{"compound": "zircon-type ThSiO4", "method": "r2SCAN", "distance to the convex hull [meV atom⁻¹]": 0.0, "cohesive energy [eV per atom]": 7.29, "mass per unit volume [g/cm³]": 6.65, "formation energy per atom including spin-orbit coupling [eV per atom]": -3.627, "expt.": "density 6.7 g/cm³ (tetragonal, 298 K), formation enthalpy -2117.5 kJ/mol (thorite, 298.15 K)"}
{"compound": "Li2GeO3", "space_group": "Cmc21", "system": "free carriers (electrons)", "method": "r2SCAN with spin–orbit coupling", "Seebeck coefficient (1e+18 cm⁻³ doping, 300 K) [uV/K]": -413, "Seebeck coefficient (1e+19 cm⁻³ doping, 300 K) [uV/K]": -221, "Seebeck coefficient (1e+20 cm⁻³ doping, 300 K) [uV/K]": -73}
{"compound": "MgO", "space_group": "P63/mmc", "method": "r2SCAN", "vibrational free energy at 50 K [meV atom⁻¹]": 74, "vibrational free energy at 100 K [meV atom⁻¹]": 74, "vibrational free energy at 200 K [meV atom⁻¹]": 69, "vibrational free energy at 298 K [meV atom⁻¹]": 59, "vibrational free energy at 600 K [meV atom⁻¹]": -9, "vibrational free energy at 1000 K [meV atom⁻¹]": -154}
{"compound": "cubic Ti2C", "system": "evaluated at temperature T = 600 K", "method": "r2SCAN", "Λ_median of heat-carrying phonons [nm]": 67, "v_median of heat-carrying phonons [km/s]": 4.5, "median lifetime of the phonons responsible for heat conduction [ps]": 16}
{"compound": "YMgGaS4", "space_group": "Imma", "system": "evaluated at temperature T = 600 K", "method": "r2SCAN", "cubic-to-harmonic force ratio in percent at classical thermal displacements": 28, "percent of heat-carrying phonon scattering due to four-phonon processes": 12, "percentage of lattice thermal conductivity from wave-like tunnelling": 13}
{"compound": "Zn2BeO3", "space_group": "Imm2", "method": "r2SCAN", "distance to the convex hull [meV atom⁻¹]": 64, "cohesive energy [eV per atom]": 4.56, "mass per unit volume [g/cm³]": 5.25}
{"compound": "Ba2P7Cl", "space_group": "P21/m", "method": "r2SCAN+rVV10", "constant-volume specific heat (Cv, 298 K) [J/(g K)]": 0.416}
{"compound": "Y2WO6", "space_group": "P212121", "method": "r2SCAN", "constant-volume specific heat (Cv, 298 K) [J/(g K)]": 0.374}
{"compound": "Al5O3N3", "space_group": "Pmm2", "system": "evaluated at temperature T = 300 K", "method": "r2SCAN", "lattice contribution to the thermal conductivity along a within one grain of size 100 nm [W/m·K]": 69, "lattice thermal conductivity along the b axis within a single 100 nm grain [W/m·K]": 16, "κL ∥ c (within one 100 nm grain) [W/m·K]": 27}
{"compound": "Ag2Au3", "space_group": "I4/mmm", "method": "PBEsol with spin–orbit coupling", "ρ(300 K) [uOhm cm]": 3.1}
{"compound": "ThIr5", "space_group": "P6/mmm", "method": "r2SCAN", "remark": "has imaginary modes; without LO-TO splitting", "highest optical phonon frequency at Γ [cm⁻¹]": 208}
{"compound": "WAlB MAB phase", "method": "r2SCAN", "a-axis plasma energy [eV]": 4.5, "plasma frequency along the b axis [eV]": 2.2, "plasma frequency ωp along c [eV]": 3.4}